Computed values

According to r²SCAN with a full core hole, an O atom (neighbours Ga at 1.85 Å (which has 4 O), Ga at 1.87 Å (4 O), Zn at 2.02 Å (4 O)) in low-density a-InGaZnO₄ model with ρ = 5.53 g·cm⁻³ (pristine, quenched model 2, 1 eV broadening, energies calibrated against the measured ZnO peak) (remark: such values missed their lab check; a learned potential made the glass) has an oxygen K-edge XAS onset (0.25 Mb cross-section threshold) of 532.37 eV, a centroid energy of the O K-edge absorption spectrum between 528 and 548 eV of 538.51 eV, an O K-edge XAS peak position (1st of 2 peaks) of 535.7 eV and a photon energy of O K-edge absorption peak 2 of 2 of 543.6 eV.
According to r²SCAN-D4/SMD//B3LYP-D4, B–O bond cleavage in B(OH)F-OSi(OH)₃ (a borosilicate glass cluster model) by HF in aqueous solution (1 M etchant, 3 more waters treated explicitly, associative channel) (remark: this method missed its lab check) has a ΔG(separated reactants → reactant complex) at 25 °C of 10.5 kJ/mol, a G_rel of the B–F bond-forming, H-transfer transition state TS1 (25 °C, zero at separated reactants) of 26.9 kJ/mol, a relative free energy ΔG of the adduct IM1 at 25 °C (separated reactants taken as zero) of -16.0 kJ/mol, a G_rel of intermediate 2 (adduct, 25 °C, reference: reactants at infinite separation) of 3.4 kJ/mol, a G_rel of the 3rd TS (B-O bond-breaking step, T = 25 °C, zero at isolated reactants) of 24.0 kJ/mol and a free energy of the product complex with respect to the isolated reactants at 25 °C of -5.0 kJ/mol.
According to transition-state theory on r²SCAN+rVV10, the ligand transfer F* + SiCl3(CH3) → Cl* + SiFCl2(CH3), which hands Cl to a top Si atom (originally bonded to 3 O and 1 F) on low-cristobalite SiO₂(101) with 4.9 F per nm² (1.63 nm² supercell) (remark: this method missed its lab check on barriers) has a log10 r (r in s⁻¹ per free site) from the gas phase at 1 Torr, 150 °C of -20.3, a log10 r (r in s⁻¹ per free site) from the gas phase at 1 Torr, 250 °C of -16.3, a log10 r (r in s⁻¹ per free site) from the gas phase at 1 Torr, 350 °C of -13.6, a log10 of the kinetic constant in s⁻¹ for the adsorbed molecule passing over the barrier at 150 °C of -12.9, a log10 of the kinetic constant in s⁻¹ for the adsorbed molecule passing over the barrier at 250 °C of -8.2 and a log10 of the kinetic constant in s⁻¹ for the adsorbed molecule passing over the barrier at 350 °C of -5.1.
According to rev-vdW-DF2, the dissociation of adsorbed CH₃C(CH₃)CH₃ into adsorbed CH₃C(CH₂)CH₃ and H on Ru(101̄1) (remark: not checked against measurements) has a reaction energy with each species adsorbed separately of -0.87 eV.
According to PBE0-D3(BJ), the gas-phase reaction SiH(NMe2)3 + NH3 → SiH(NH2)(NMe2)2 + HNMe2 (remark: not checked against measurements) has an enthalpy of reaction at 298 K of 4.8 kJ/mol and an entropy change of the reaction at 298 K and 1 bar of 24 J/(mol K).
At the rev-vdW-DF2 level, Co(PF₃) surface species on a CoSi₂(111) slab with silicon termination shows a closest Co(ads)–Si(surf) contact of 2.28 angstrom, a shortest bond from adsorbate Co to surface Co of 2.59 angstrom, a Co-P bond length of the adsorbed species of 2.06 angstrom and a F-P bond length of the adsorbed species of 1.58 angstrom.
According to r²SCAN+rVV10, a surface Cl atom (bonded to Hf of the adsorbate; 3.2 Å above the adsorbate-free surface's top heavy atom) beside reacted HfI4 (split into ClHfI3 (with Cl from the slab, with no bond to the surface) and I (on Si)) on Si(100)-(2×1), with one Cl on each dimer atom (coverage 0.85 per nm²) (remark: other products may be lower) has a Cl–Hf bond length to the adsorbate of 2.30 angstrom.
At the r²SCAN+rVV10 level, bulk cubic perovskite SrMoO3 (stress-free) (remark: not checked against measurements) shows a lattice constant a of 3.982 Å.
According to rev-vdW-DF2//r²SCAN+rVV10, tricarbonyl(trimethylenemethane)ruthenium adsorbed on a full inhibitor layer of aniline (bound by aniline + OH* → C6H6N* + H2O; 4.2 per nm²) on amorphous HfO₂ surface with an OH density of 6.7 nm⁻² (surface cell area 1.19 nm²) (remark: not checked against measurements; one patch of a glass that a learned potential made) has an energy of molecular adsorption, with negative values meaning bound of -0.43 eV.
According to RPBE on PBEsol geometries, Ir-site Rh impurity at the 60° dislocation (b = 1/2⟨110⟩) in Ir (iridium) (space group Fm3̄m) (b = 1/2⟨110⟩, line direction ⟨110⟩, slip plane (111), defect spacing of 8.1 Å along the line) (remark: the same calculation in r2SCAN missed its lab check in other metals) has a defect–dislocation binding energy, positive for attraction of 0.09 eV.
At the scalar-relativistic r²SCAN level, an isolated pair of neutral Mn and Bi atoms (lowest electronic state found, spin-unrestricted) shows a net number of unpaired spins at a separation of 1.4 Å of 6, a net number of unpaired spins at a separation of 1.5 Å of 6 and a net number of unpaired spins at a separation of 1.6 Å of 6.
At the r²SCAN ΔSCF on r²SCAN+rVV10 geometries level, a C atom (bonded to O and Ru, and to 2 Mo of the surface) of intact adsorbed tricarbonyl(1,3-cyclohexadiene)ruthenium on Mo(110)-(2×1) with 0.5 ML of O in threefold hollow sites (at a coverage of 0.89/nm²) (remark: not checked against measurements; at best metastable, as a reacted form is lower) shows a core-level C 1s binding-energy shift (relative to C bonded to O and Ru in gaseous Ru(chd)(CO)3, after adding the adsorbate-free surface's work function) of -2.60 eV, an initial-state part of the C 1s shift (relative to C bonded to O and Ru in gaseous Ru(chd)(CO)3, after adding the adsorbate-free surface's work function) of 0.70 eV and a final-state (screening) part of the C 1s shift (relative to C bonded to O and Ru in gaseous Ru(chd)(CO)3, after adding the adsorbate-free surface's work function) of -3.30 eV.
At the RPBE//rev-vdW-DF2 level, the reaction Ni(CH2CHCH2)(Cp)* + H* → Ni(CH2CHCH2)* + CpH* on Al/Ni-terminated NiAl(110) (remark: this method puts whole depositions too far uphill) shows a reaction energy with each species adsorbed separately of 0.10 eV.
At the RPA@PBEsol//r²SCAN+rVV10 level, Al(CH3)2Cl/GaN(101̄0) (clean surface) (molecularly adsorbed at 1.01 per nm²) (remark: not checked against measurements; counts from the monomer, though the vapour can be largely dimers; at best metastable, as a reacted form is lower in r2SCAN+rVV10) shows a binding energy to the surface (negative if bound) of -2.67 eV.
According to PBEsol (partly with r²SCAN force constants) + T-matrix and Boltzmann transport, a substitutional cobalt dopant in cubic diamond (carbon) (charge +1, defect conc. 1E20 cm-3, w/o free-carrier scattering) (remark: the same calculation in r2SCAN missed its lab check on dopants that give free carriers; from a small supercell, whose images affect the defect strongly) has an average defect scattering rate of 4 THz phonons from mass contrast alone of 0.89 ns⁻¹, an average defect scattering rate of 6 THz phonons from mass contrast alone of 6.9 ns⁻¹, an average defect scattering rate of 8 THz phonons from mass contrast alone of 49 ns⁻¹, an average defect scattering rate of 12 THz phonons from mass contrast alone of 310 ns⁻¹, an average defect scattering rate of 16 THz phonons from mass contrast alone of 80 ns⁻¹ and an average defect scattering rate of 24 THz phonons from mass contrast alone of 77 ns⁻¹.
According to r²SCAN+rVV10, Na single atom on a free-standing 1H-WSe₂ monolayer with a single O-for-Se substitution in the top Se layer (adsorbed from below) (remark: the spin state depends on the k-mesh) has a Hirshfeld moment on Na of 0.00 Bohr magnetons and a net spin moment of 1 Bohr magnetons.
At the r2SCAN level, wurtzite Ga₀.₇₅Sc₀.₂₅N doped with O (6.25% of anion sites), charge-compensated by cation vacancies (2.08% of cation sites) (zero stress, single Ga₃₅Sc₁₂N₄₅O₃ SQS, homogeneous polarization switching via the nonpolar h-BN-like phase) (remark: not checked against measurements) shows a ferroelectric switching barrier of 254.8 meV per formula unit and a ΔE(reversed − initial), same dopant site occupancy of 10.7 meV per formula unit.
At the transition-state theory on r²SCAN-D4//PBE0-D3(BJ) level, the gas-phase reaction BMe2(NHEt) → BHMe2 + HN=CHMe (remark: not checked against measurements; the saddle lies below the separated products) shows a lg(k∞/s⁻¹) at T = 200 °C of -11.8, a lg(k∞/s⁻¹) at T = 300 °C of -7.5 and a lg(k∞/s⁻¹) at T = 400 °C of -4.4.
According to HSE06-D3(BJ)//r²SCAN+rVV10 with a CCSD(T) cluster correction, the etch step (*N)2(*NH)SiCl + HF(g) → (*N)2SiClF···*NH2 (HF adding across the Si-N back bond (to *NH)) on β-Si₃N₄(0001) slab capped with 6.0 NH₂/nm² and 6.0 NH/nm² (cell area 1.50 nm²) (remark: not checked against measurements) has an adsorption energy of the pre-reaction complex (negative if exothermic) of -0.69 eV and a reaction energy from separated reactants to product of 0.39 eV.
At the LAK on r²SCAN geometries level, an O atom (bonded to 1 In, 1 Ga and 2 Zn at 1.81 to 2.49 Å) in amorphous indium gallium zinc oxide with an atomic ratio of In:Ga:Zn = 1:3:6 (pristine structure from quench run 4) (remark: such values missed their lab check; a learned potential made the glass) shows a C_Q(¹⁷O) of -2.06 MHz.
At the optB88-vdW//rev-vdW-DF2 level, CCHCHC_ads on rhodium (211) (remark: the same calculation in rev-vdW-DF2 missed its lab check) shows a formation energy referenced to gas-phase CH₄ and H₂ of 3.90 eV.
According to HSE06-D3(BJ)//r²SCAN+rVV10 with a ωB97M-V cluster correction, the reaction Ge2H6(g) → GeH3* + GeH3* (dissociative adsorption; GeH3 goes to the Si atom and GeH3 to the Ge atom) at the two atoms of one dimer (bare Si and bare Ge) on Si₀.₅Ge₀.₅(001)-(2×1) with H background coverage around the reaction site, fully strained to Si (−2.0%) (2.36 nm² supercell) (remark: not checked against measurements; one random arrangement of the alloy) has a precursor-state adsorption energy before reaction (negative = bound) of -0.74 eV.
At the r²SCAN on HSE06 geometries level, iron substituting for titanium in anatase (titanium dioxide) (charge +2, spin 2, about Cs symmetry, nucleus: O with 1 Fe at 1.86 Å and 2 Ti at 1.99 to 2.01 Å, 1.86 Å from the atom with the most spin) (remark: a lower, rearranged state exists) shows an eQV_zz/h at the ¹⁷O nucleus of -3.96 MHz and a spin-up minus spin-down electron count in the atom's Voronoi cell of 0.073 electrons.
At the CCSD(T)//PBE0-D3(BJ) level, the gas-phase reaction TaCl4(NEt2) → TaCl4(NHEt) + C2H4 (remark: not checked against measurements) shows an enthalpy of reaction at 298 K of 80.6 kJ/mol.